crystal  case  method  remark  energy relative to the wurtzite phase [meV per formula unit]
rock salt GaN with Sc on 50% of the cation sites  stress-free, one quasi-random Ga24Sc24N48 cell  r²SCAN  the same calculation in r2SCAN+rVV10 missed its lab check  124.8
zb-GaN:In with In on 25% of cation sites  fully relaxed Ga₃₆In₁₂N₄₈ supercell, one special quasi-random structure  PBEsol  not checked against measurements  15.8
(Zn, Zr)-codoped GaN in the rocksalt structure (12.5% and 12.5% of cation sites, respectively)  fully relaxed Ga₃₆Zn₆Zr₆N₄₈ supercell, one special quasi-random structure  HSE06 on r2SCAN+rVV10 geometries  the same calculation in r2SCAN+rVV10 missed its lab check  649.2
layered hexagonal (held flat) AlN with Sr on 4.17% of the cation sites and Sn on 4.17% of the cation sites  stress-free, one quasi-random Al44Sr2Sn2N48 cell  HSE06 on r2SCAN+rVV10 geometries  not checked against measurements  265.6